1. (-111) facet of monoclinic HfO2, bare before replacement of O by 2 Br at 0.8 nm⁻², recoil ejection of HfBr from the surface, outward-normal kick to the whole HfBr group incl. shared ligands, 6 Hf-O and 1 Br-Hf bonds to the surface, Hf 2.67 Å below the highest atom, 1.31 nm² cell, 0 K: r2SCAN meta-GGA (remark: not checked against measurements) E_removal (neutral HfBr to infinite separation, unrelaxed) 21.65 eV